DFT results

α-cristobalite SiO2(101) with 4.9 single silanols per nm², band of the O-H stretch of hydrogen-bonded OH bonded to Hf and Si (one mode per cell) at the reacting site before the step O-HfI3* + H2O → O-HfI2(OH)* + HI (earlier: HfI4 binds at O-H and loses I as HI), 1.6 nm² cell by r2SCAN+rVV10 (remark: not checked against measurements) → out-of-plane IR intensity per cell 0.8 km/mol
baddeleyite-type HfO<sub>2</sub>, In-Sc pair (In<sub>Hf</sub>–Sc<sub>Hf</sub>), charge -1, spin 1/2, about C1 symmetry, nucleus: O with 2 Hf at 2.02 to 2.09 Å and 1 In at 2.10 Å, 2.67 Å from the atom with the most spin by DD-PBE0 on HSE06 geometries (remark: a lower, rearranged state exists) → isotropic ¹⁷O hyperfine constant A<sub>iso</sub> -6.38 MHz, ¹⁷O anisotropic HFCC A<sub>aniso</sub> (A∥ = A<sub>iso</sub> + 2A_aniso) -5.26 MHz, ¹⁷O quadrupolar coupling constant C<sub>Q</sub> -2.30 MHz, Voronoi atomic spin population ρ 0.029 electrons